compound; symmetry; theory; remark; electron band mass [mₑ]
monoclinic ordered BiAl0.5Ga0.5O3; Cm; LDA; -; 0.36
triclinic ordered ScClI0.5Br1.5; P1; rVV10; doubtful; 1.51
PbMg4Te3Se2; C2/m; r²SCAN; doubtful; 0.42
rhombohedral NaBiSn2O6; R3; MGGAC; -; 0.69
monoclinic ordered Sr0.5Ca0.5O2; C2; r²SCAN; -; 1.18
Be3CdSe2Te2; C2; GGA-PBEsol; doubtful; 0.49
GaB2P3; Imm2; MS-PBEl; -; 0.32
tetragonal RbHI2; I4/mcm; r²SCAN; -; 0.73
orthorhombic Cs2PdO2; Cmc21; GGA-PBEsol; -; 1.08
tetragonal MgBeSi2As4; I-4; GGA-PBEsol; -; 0.44
monoclinic CaAgGaTe3; Cm; r²SCAN; -; 0.18
tetragonal Mg6ZnO7; I4/mmm; vdW-DF-cx; -; 0.41
trigonal SnSc4Se7; P-3m1; rVV10; -; 3.04
monoclinic Zr2TiS5Se; Cm; r2SCAN+rVV10; doubtful; 0.73
rhombohedral ordered Cd0.4Mg0.6S0.2Te0.8; R3m; r²SCAN; -; 0.24
monoclinic ordered Sn0.4Ge0.6S0.4Te0.6; Cm; GGA-PBEsol; doubtful; 0.13
tetragonal MgTl2SiSe4; I-42m; r²SCAN; -; 0.31
monoclinic Li2ZrSe3; C2/m; r²SCAN; -; 0.54
Ga4GeSb2Te; I-42m; r²SCAN; -; 0.03
Pb2Sn2CdTe5; P3m1; HSE; doubtful; 0.19
monoclinic PbBiO2F; P21/m; GGA-PBEsol; -; 0.54
tetragonal K2TeCl4I2; I4/m; r²SCAN; -; 0.72
cubic KBaHgAs; F-43m; GGA-PBEsol; -; 0.17
Al2BN2P; Imm2; GGA-PBEsol; -; 0.32
Li3Ag2AuF6; C2/m; GGA-PBEsol; -; 1.15
CdZn2Te3; Cc; MN15-L; -; 0.11
rhombohedral Cd3GeI8; R-3m; TPSS; -; 0.43
trigonal PbBeZn2S4; P3m1; LDA; -; 0.89
orthorhombic ordered ZnS0.25Se0.5Te0.25; Amm2; r²SCAN; -; 0.15
rhombohedral NaLaTe2; R-3m; SCAN+rVV10; -; 0.48
rhombohedral ordered In1.5Al0.5S3; R3; LDA; -; 0.10
Cu2SbAsS8; C2; HSE06+D3(BJ); -; 0.68